HSE06 on r2SCAN geometries predicts that an O atom (bonded to 3 Ga and 1 Zn; 3.48 Å from the defect) at interstitial H (charge -1; as a hydroxyl; nearest metals Ga at 2.5 Å, Ga at 2.6 Å, Zn at 2.6 Å, Zn at 2.9 Å and Zn at 3.4 Å) in amorphous Ga-Zn oxide (Ga:Zn = 1:1) (remark: such values missed their lab check; a learned potential made the glass; metals trap two of the electrons; includes a lasting rearrangement of the glass; the sign means little, as η is near 1) has a quadrupole coupling C_Q of ¹⁷O of -3.58 MHz.

r2SCAN gives an O atom (bonded to 1 In and 2 Ga; 2.17 Å from the defect) at interstitial H (charge -1; as H on metal; nearest metals In at 1.7 Å, Ga at 2.5 Å, Ga at 3.1 Å, Ga at 3.1 Å and In at 3.2 Å) in amorphous oxide with a metal composition of In:Ga:Zn = 1:2:1 (remark: such values missed their lab check; a learned potential made the glass; usually not the lowest form at this charge) a quadrupole coupling C_Q of ¹⁷O of 5.98 MHz and a field-gradient asymmetry η of 0.67.